First-principles data

With r2SCAN+rVV10, we obtain for C-alloyed CaTiO3 perovskite with 1 C on the Ti sublattice per 8 formula units (P1, fully optimized at zero pressure) (remark: not checked against measurements) a maximum oxygen offset with respect to its site in the ideal structure of 0.75 angstrom.